harmonic transition-state theory on RPBE//rev-vdW-DF2 predicts that the reaction Pt(CH3)3(Cp)* + O* → Pt(CH2)(CH3)2(Cp)* + OH* on Pt(111) (remark: an adsorbate's ring lies on the surface, and has nearly left its metal) has a log10 k_b (s⁻¹ per site, unit coverages) at 300 °C of -0.5. harmonic transition-state theory on rev-vdW-DF2 predicts that the reaction Hf(CH3O)(MeCp)2N* → Hf(MeCp)2N* + CH3O* on Hf/N-terminated HfN(100) (remark: this method missed its lab check on barriers; an adsorbate's ring lies on the surface, and has nearly left its metal) has a log10 k_b (s⁻¹ per site, unit coverages) at 300 °C of 0.9.